| Formula | Case | Theory | Result |
|---|---|---|---|
| Si(100)-(2×1), with one H on each dimer atom | reaction hexyne → C6H10* (in which the surface's Si-Si bond parts; hexyne = 3-hexyne), 1.18 nm² cell | r²SCAN+rVV10 | length of the new C-Si bond in the product (shorter of two) 1.89 Å; length of the new C-Si bond in the product (longer of two) 1.89 Å |
| 4H-polytype SiC, (0001) surface with bilayer steps, remaining dangling bonds terminated by H | reaction CH3* + H* → CH2* + H2(g) (elimination from an adsorbed fragment; the group's H leaves with the other site's H, and its C atom bonds to that site) at an atom of a step's edge and a top atom bonded to it (C-CH3 and Si-H), 2.62 nm² surface cell | r²SCAN+rVV10 | C-Si bond length of the newly formed bond in the product 1.85 Å |